Simulation summary

Q: What does DD-PBE0 on HSE06 geometries give for B on Al's site next to Zr on Al's site in wurtzite AlN (space group P63mc) (charge -1, spin 1, about Cs symmetry, nucleus: N with 4 Al at 1.87 to 1.91 Å, 3.74 Å from the atom with the most spin, mean of 2 alike) (remark: sensitive to the k-mesh)?
A: The isotropic ¹⁴N hfcc is 10.5 MHz, the ¹⁴N anisotropic hyperfine constant b (A∥ = a + 2b) is 0.74 MHz, the C<sub>Q</sub>(¹⁴N) is 0.29 MHz and the integrated spin magnetization in the atom's Voronoi volume is 0.045 electrons.